{"compound": "ZnInGaO4", "space_group": "R3m", "system": "vanadium on the Zn site, modeled as ordered, 1 x 10^20 defects per cm^3 of charge +1 and 2 unpaired spins, ignoring phonon scattering by free carriers, mean over all directions", "method": "HSE06 (partly with r2SCAN force constants) + T-matrix and Boltzmann transport", "remark": "the same calculation in r2SCAN missed its lab check on dopants that give free carriers; the defect's scattering is probably a little low; leaves out scattering by the defect's spin or reorientation; the real, disordered material conducts heat much less well; probably a little high, from the phonon mesh", "reduction in lattice thermal conductivity at 300 K [%]": 4.8, "300 K thermal resistivity rise due to defects [m K/kW]": 2.0}
{"compound": "α-Ga2O3", "space_group": "R-3c", "system": "Cl on the O site, q = +1, defect density 1×10²⁰ cm⁻³, without phonon-carrier scattering, orientational average", "method": "HSE06 (partly with r2SCAN force constants) + T-matrix and Boltzmann transport", "remark": "the same calculation in r2SCAN missed its lab check on dopants that give free carriers; the defect's scattering is probably a little low", "reduction in lattice thermal conductivity at 300 K [%]": 9.3, "300 K thermal resistivity rise due to defects [m K/kW]": 7.0}
{"compound": "cubic BAs", "system": "Y on the B site, 1E20 defects/cm3 of charge +2, Y relaxes away from the ideal site, phonon scattering by carriers not included", "method": "r2SCAN + T-matrix and Boltzmann transport", "remark": "this method missed its lab check on dopants that give free carriers; rough, as its electronic state depends on the k-points; sensitive to a small gap between the defect's levels", "reduction in lattice thermal conductivity at 300 K [%]": 94, "300 K thermal resistivity rise due to defects [m K/kW]": 12}
{"compound": "β-Si3N4", "system": "Pb on the Si site, charge state 0, defect concentration 1×10²⁰ cm⁻³, orientational average", "method": "r2SCAN + T-matrix and Boltzmann transport", "remark": "this method missed its lab check; this method makes the pure crystal's conductivity far too high; a defect's relative effect may be much too large", "reduction in lattice thermal conductivity at 300 K [%]": 74}
{"compound": "bixbyite In2O3", "space_group": "Ia-3", "system": "Co on the In site, S6 In site, +1 charge, spin-polarized with 1 unpaired electron(s), phonon–carrier scattering neglected, defect density 1e20 cm⁻³", "method": "r2SCAN + T-matrix and Boltzmann transport", "remark": "this method missed its lab check on dopants that give free carriers; the defect's scattering is probably a little low; leaves out scattering by the defect's spin or reorientation; the change in the bonds probably reaches beyond the atoms calculated", "reduction in lattice thermal conductivity at 300 K [%]": 6.4, "300 K thermal resistivity rise due to defects [m K/kW]": 5.1}
{"compound": "zinc-blende GeSi", "system": "N at an interstitial site, modeled as ordered, q = +1 defects at 1E20/cm³, no phonon scattering by electrons or holes", "method": "HSE06 (partly with r2SCAN force constants) + T-matrix and Boltzmann transport", "remark": "the same calculation in r2SCAN missed its lab check on dopants that give free carriers; rough, as its electronic state depends on the k-points; the real, disordered material conducts heat much less well", "reduction in lattice thermal conductivity at 300 K [%]": 68, "300 K thermal resistivity rise due to defects [m K/kW]": 16}
{"compound": "rutile SnO2", "space_group": "P42/mnm", "system": "interstitial Li, charge +1, no free-carrier scattering, 1e20 defects/cm³, averaged over directions", "method": "HSE06 (partly with r2SCAN force constants) + T-matrix and Boltzmann transport", "remark": "the same calculation in r2SCAN missed its lab check on dopants that give free carriers; the defect's scattering is probably a little low", "reduction in lattice thermal conductivity at 300 K [%]": 15, "300 K thermal resistivity rise due to defects [m K/kW]": 3.7}
{"compound": "monoclinic HfO2", "space_group": "P21/c", "system": "interstitial As, charge +3, no free-carrier scattering, 1e20 defects/cm³, averaged over directions", "method": "r2SCAN + T-matrix and Boltzmann transport", "remark": "this method missed its lab check on dopants that give free carriers; the defect's scattering is probably a little low; the host's anharmonic force constants fit less well than usual", "reduction in lattice thermal conductivity at 300 K [%]": 27, "300 K thermal resistivity rise due to defects [m K/kW]": 28}
{"compound": "zinc-blende GaAs", "space_group": "F-43m", "system": "interstitial Cl, charge +1, no free-carrier scattering, 1e20 defects/cm³", "method": "PBEsol (partly with r2SCAN force constants) + T-matrix and Boltzmann transport", "remark": "the same calculation in r2SCAN missed its lab check on dopants that give free carriers; the defect's scattering is probably a little low; from a small supercell, whose images affect the defect strongly; rough, as an atom is too loosely held to be harmonic", "reduction in lattice thermal conductivity at 300 K [%]": 46, "300 K thermal resistivity rise due to defects [m K/kW]": 24}
{"compound": "diamond-cubic Ge", "space_group": "Fd-3m", "system": "interstitial Co, charge +1, 2 unpaired electrons, no free-carrier scattering, 1e20 defects/cm³", "method": "PBEsol (partly with r2SCAN force constants) + T-matrix and Boltzmann transport", "remark": "the same calculation in r2SCAN missed its lab check on dopants that give free carriers; leaves out scattering by the defect's spin or reorientation; the host's gap nearly or wholly closes in this functional; sensitive to a small gap between the defect's levels", "reduction in lattice thermal conductivity at 300 K [%]": 33, "300 K thermal resistivity rise due to defects [m K/kW]": 9.7}
{"compound": "4H-SiC", "system": "La on the C site, 4H polytype, off-center La on the hexagonal C site, charge state +3, free-carrier scattering neglected, defect concentration 1×10²⁰ cm⁻³, directionally averaged", "method": "HSE06 (partly with r2SCAN force constants) + T-matrix and Boltzmann transport", "remark": "the same calculation in r2SCAN missed its lab check on dopants that give free carriers; the defect's scattering is probably a little low; from a small supercell, whose images affect the defect strongly", "reduction in lattice thermal conductivity at 300 K [%]": 78, "300 K thermal resistivity rise due to defects [m K/kW]": 7.5}
{"compound": "ZnTe", "space_group": "F-43m", "system": "H on Te's site, charge +1, H relaxed off the site, like an interstitial beside a vacancy, no free-carrier scattering, 1e20 defects/cm³", "method": "HSE06 (partly with r2SCAN force constants) + T-matrix and Boltzmann transport", "remark": "the same calculation in r2SCAN missed its lab check on dopants that give free carriers; the defect's scattering is probably a little low", "reduction in lattice thermal conductivity at 300 K [%]": 61, "300 K thermal resistivity rise due to defects [m K/kW]": 87}
{"compound": "ZnSe", "system": "In on the Zn site, 1E20 defects/cc, defect charge +1, free-carrier scattering off", "method": "HSE06 (partly with r2SCAN force constants) + T-matrix and Boltzmann transport", "remark": "the same calculation in r2SCAN missed its lab check on dopants that give free carriers; the defect's scattering is probably a little low", "reduction in lattice thermal conductivity at 300 K [%]": 13, "300 K thermal resistivity rise due to defects [m K/kW]": 8.2}
{"compound": "zinc-blende BP", "space_group": "F-43m", "system": "Cr on B's site, charge -1, no free-carrier scattering, 1e20 defects/cm³", "method": "HSE06 (partly with r2SCAN force constants) + T-matrix and Boltzmann transport", "remark": "the same calculation in r2SCAN missed its lab check on dopants that give free carriers; from a small supercell, whose images affect the defect strongly", "reduction in lattice thermal conductivity at 300 K [%]": 67, "300 K thermal resistivity rise due to defects [m K/kW]": 3.8}
{"compound": "zinc-blende AlP", "space_group": "F-43m", "system": "Ni at an interstitial site, with 1 × 10²⁰ cm⁻³ of charge-neutral defects", "method": "HSE06 (partly with r2SCAN force constants) + T-matrix and Boltzmann transport", "remark": "the same calculation in r2SCAN missed its lab check; rough, as an atom is too loosely held to be harmonic", "reduction in lattice thermal conductivity at 300 K [%]": 39, "300 K thermal resistivity rise due to defects [m K/kW]": 6.1}